Computed values

At the the Wannier-Mott model (on r2SCAN's masses and permittivity) level, ThOS (thorium oxysulfide) (#129) (remark: by the Wannier-Mott model) shows a calculated electron–hole binding energy counted in the optical gap E_opt of 0.07 eV.

At the the Wannier-Mott model (on r2SCAN's masses and permittivity) level, antiperovskite Mg₃PN shows a calculated electron–hole binding energy counted in the optical gap E_opt of 0.03 eV.

According to the Wannier-Mott model (on r2SCAN's masses and permittivity), rhombohedral CsGeCl3 (R3m) (remark: by the Wannier-Mott model) has a calculated electron–hole binding energy counted in the optical gap E_opt of 0.14 eV.

At the the Wannier-Mott model (on r2SCAN's masses and permittivity) level, Br3 In1 Sn1 (#63) shows a calculated electron–hole binding energy counted in the optical gap E_opt of 0.09 eV.

At the the Wannier-Mott model (on r2SCAN's masses and permittivity) level, NaIn4Br5 (Immm) (remark: by the Wannier-Mott model) shows a calculated electron–hole binding energy counted in the optical gap E_opt of 0.06 eV.

At the the Wannier-Mott model (on r2SCAN's masses and permittivity) level, zinc-blende ZnS (F-43m) shows a calculated electron–hole binding energy counted in the optical gap E_opt of 0.06 eV.

At the the Wannier-Mott model (on r2SCAN's masses and permittivity) level, RhVO₄ (rhodium vanadate) (#109) shows a calculated electron–hole binding energy counted in the optical gap E_opt of 0.03 eV.

According to the Wannier-Mott model (on r2SCAN's masses and permittivity), Br1 H3 Sr2 (#164) has a calculated electron–hole binding energy counted in the optical gap E_opt of 0.20 eV.

According to the Wannier-Mott model (on r2SCAN's masses and permittivity), Ca2 Mg1 P2 (#62) has a calculated electron–hole binding energy counted in the optical gap E_opt of 0.06 eV.

According to G0W0 with the Bethe-Salpeter equation (from r2SCAN), cesium silver indium chloride double perovskite has a calculated electron–hole binding energy counted in the optical gap E_opt of 0.31 eV.

According to the Wannier-Mott model (on r2SCAN's masses and permittivity), chalcopyrite silver gallium sulfide has a calculated electron–hole binding energy counted in the optical gap E_opt of 0.05 eV.

According to the Wannier-Mott model (on r2SCAN's masses and permittivity), Al2 Rb2 S1 Se3 (#1) has a calculated electron–hole binding energy counted in the optical gap E_opt of 0.27 eV.

According to the Wannier-Mott model (on r2SCAN's masses and permittivity), Rb2AgInBr6 (I4/m) has a calculated electron–hole binding energy counted in the optical gap E_opt of 0.20 eV.

According to G0W0 with the Bethe-Salpeter equation (from r2SCAN), Ca(OH)Br (calcium hydroxide bromide) (#186) has a calculated electron–hole binding energy counted in the optical gap E_opt of 0.50 eV.

According to the Wannier-Mott model (on r2SCAN's masses and permittivity), MoSi2N4 (P63/mmc) has a calculated electron–hole binding energy counted in the optical gap E_opt of 0.13 eV.

According to the Wannier-Mott model (on r2SCAN's masses and permittivity), Br1 Ga1 Mg1 Se2 (#156) has a calculated electron–hole binding energy counted in the optical gap E_opt of 0.08 eV.